1. bare Cu(111), Cl atom (bonded to 3 Cu of the surface; one of 2 alike) of the adsorbed product of the step WCl4* → WCl3* + Cl* (earlier: WCl5 dissociates at its bond to Cl), coverage 1.14 per nm²: r²SCAN+rVV10 (remark: the product may have lower forms) shortest adsorbate–surface Cl–Cu distance 2.34 Å, distance from Cl to the farthest surface Cu atom bonded to it 2.38 Å, z coordinate relative to the highest non-hydrogen atom of the slab without adsorbate 1.9 Å